DFT results

Task: estimate the DFT (PBE) result for Pb2HfTiO6 (space group P4/mmm) (remark: doubtful).
Answer: conduction-band effective mass 0.74 m_0

Q: What does DFT (LDA) give for ZrVO4 (space group P-3m1)?
A: The V/N is 11.9 Å^3/atom.

Q: What does DFT (PBEsol) give for TaRe2 (space group No. 139)?
A: The electronic density of states near the Fermi level (within about 0.2 eV) is 0.669 states/eV per atom, the avg. Fermi velocity vF is 6.388 10⁵ m/s, the G_Hill is 144.5 GPa, the Young's modulus E in the Hill approximation is 378.5 GPa, the c11 is 505.5 GPa and the c12 is 250.3 GPa.

Q: What does PBE+D3(BJ) give for ZrMo3S8 (space group Pmm2)?
A: The maximum distance from Zr to its first-shell neighbors is 2.555 Å.